Computed values

Sr2Ru4Ge2AsP (Amm2), -2% biaxial strain in the (100) plane by MACE-MPA-0 (machine-learned potential) => strain energy 8.352 meV atom⁻¹, average in-plane normal stress (+ tensile, − compressive) -3.580 GPa
PTa (I41md, tetragonal), ε_[110] = -1.6%, uniaxial by revTPSS => strain energy 5.503 meV atom⁻¹, applied uniaxial stress (σ > 0 for tension) -7.081 GPa